Simulation summary

crystal & system & theory & N↑ − N↓ summed over all B atoms [electrons] & N↑ − N↓ summed over all Cr atoms [electrons] & N↑ − N↓ summed over all N atoms [electrons] \\
\hline
c-BN & Cr-for-B substitution, charge +1, spin 1, about Td symmetry & DD-PBE0 on HSE06 geometries & 0.14 & 1.96 & -0.09 \\